According to ωB97X-D3(BJ), the protonolysis reaction ScHBr2(g) + H2(g) → ScH2Br(g) + HBr(g) has a Sc–Br bond distance (reacting bond, first reactant) of 2.43 Å, a Sc–Br Mayer bond order in the first reactant (reacting bond) of 1.06, a Hirshfeld charge of Sc in the first reactant of 0.65 e, a d(H–H) of the reacting bond in the second reactant of 0.76 Å and a Mayer bond index of the reacting H–H bond of the second reactant of 1.00. According to ωB97X-D3(BJ), the protonolysis channel of the gas-phase ScBr3 + CH3C(O)OH reaction leading to Sc(CH3C(O)O)Br2 + HBr has a Sc–Br bond distance (reacting bond, first reactant) of 2.41 Å, a Sc–Br Mayer bond order in the first reactant (reacting bond) of 1.12, a Hirshfeld charge of Sc in the first reactant of 0.59 e, a H–O bond length (reacting bond, second reactant) of 0.97 Å and a Mayer bond index for the H-O bond that reacts in the second reactant of 0.95.